Q: What does RPBE//rev-vdW-DF2 give for the dissociation of adsorbed CH₃NC(CH₃)NCH₂ into adsorbed CH₃NC(CH₃)NCH and H on Ru(101̄1)?
A: The activation barrier from the adsorbed reactant is 0.25 eV and the energy of the transition state relative to the gas-phase reactant is -1.85 eV.

Task: estimate the optB88-vdW//rev-vdW-DF2 result for MoO₂F* → MoO₂* + F* on Mo(110) precovered with 7.1 C/nm² (1.12 nm² cell) (remark: the same calculation in rev-vdW-DF2 missed its lab check on clean surfaces' barriers; the surface itself rearranges; the layer has a lower arrangement that the search missed; the barrier may be too high, as the path starts above the reactants' lowest state; the search may have missed a lower arrangement of the layer; may include a further rebuilding of the surface; DFT didn't follow the whole path).
Answer: activation barrier from the adsorbed reactant 0.66 eV